First-principles data

DFT-r2SCAN predicts that CoNiAl2 (Pmc21) has an average DOS within approximately ±0.2 eV of the Fermi level of 0.637 states/eV per atom.

DFT-PBEsol predicts that CuAg₃Si₂Se₆ (#1) has an E_f of -0.23 eV atom⁻¹.

DFT-HSE06 gives Pb₃S₂Cl₂ (#12) a calculated band gap of 2.13 eV.

HISS predicts that ordered In₀.₅Ga₀.₂₅Al₀.₂₅Se (#5) (+1.5% biaxial strain in the (001) plane) has a calculated band gap of 2.14 eV.

N12-SX predicts that Cu2In4SbPS4 (C222) has a calculated minimum direct energy gap of 0.601 eV.

DFT-PBEsol predicts that InB3N4 (Cm) has a Debye characteristic temperature from elastic data of 802.7 K.

DFT-r2SCAN predicts that RbAuH2I4 (I222) (on the lattice of RbAgH2I4) (remark: without LO-TO splitting) has a maximum zone-center phonon frequency (no LO-TO splitting) of 647 cm^-1.

DFT-r2SCAN predicts that Al₄NPAs₂ (#111) has a volume per atom of 18.4 Å3/atom.